Computed values

| crystal | symmetry | functional | remark | highest optical phonon frequency at Γ [cm^-1] |
|---|---|---|---|---|
| WRuN | P4/nmm | DFT-PBEsol | without LO-TO splitting | 641 |
| CdCoAs | P4/nmm, no. 129 | DFT-PBEsol | without LO-TO splitting | 231 |
| Tl2PbSnTe4 | C2/m | PET-OMAD-S (machine-learned potential) | without LO-TO splitting | 115 |
| Ga4N3Cl3 | Cm, no. 8 | MACE-MPA-0+D3(BJ) (machine-learned potential) | without LO-TO splitting | 682 |
| V2Hf2CN3 | C2/m, no. 12 | DFT-PBEsol | without LO-TO splitting | 734 |
| In6As5Sb | Cm | PET-OMAD-S (machine-learned potential) | without LO-TO splitting | 221 |
| MoGeSi | Cmcm, no. 63 | DFT-PBE | without LO-TO splitting | 359 |
| ordered Hf0.5Ti0.5N | Pmmn, no. 59 | PET-OMAD-S (machine-learned potential) | without LO-TO splitting | 580 |